1. hydroxylated (-111) face of monoclinic-phase ZrO₂ bearing 4.5 bridging OH groups per square nanometer, surface Zr atom (bonded to 6 O, and to C of the adsorbate; 1.2 Å below the adsorbate-free surface's top heavy atom) beside intact adsorbed MgCp2, adsorbed at an areal density of 0.75/nm²: PBEsol ΔSCF on r2SCAN+rVV10 geometries (remark: its lab check passed, but had no case like this; partly dissociated, with a bond stretched by over 18%; a bond of the surface opens; less sure, as electrons probably drifted into a level that the hole pulls down; less sure for a transition metal in a compound) XPS chemical shift of Zr 3d5/2 from the substrate component 0.11 eV